Simulation summary

Formula & Symmetry & Functional & Remark & Result \\
\hline
VMg$_{2}$O$_{3}$ & I4/mmm & r2SCAN meta-GGA & - & largest site-resolved magnetic moment 2.12 μ_B; magnetization 0.00 T; E(lowest non-FM order) − E(FM) -255 meV per magnetic atom \\
V$_{4}$CaO$_{6}$ & P2$_{1}$/m & r2SCAN+U & - & largest site-resolved magnetic moment 1.77 μ_B; magnetization 0.00 T; E(lowest non-FM order) − E(FM) -138 meV per magnetic atom \\
Co$_{6}$ScGe$_{6}$ & P6/mmm & r2SCAN meta-GGA & the magnetic order is undecided & largest site-resolved magnetic moment 0.40 μ_B; magnetization 0.00 T; magnitude of the spin polarisation of the Fermi-level density of states 0.00 %; E(lowest non-FM order) − E(FM) -1 meV per magnetic atom \\
NiFeAs & Pm & r2SCAN meta-GGA & - & largest site-resolved magnetic moment 2.89 μ_B; magnetization 0.00 T; magnitude of the spin polarisation of the Fermi-level density of states 0.00 %; E(lowest non-FM order) − E(FM) -73 meV per magnetic atom \\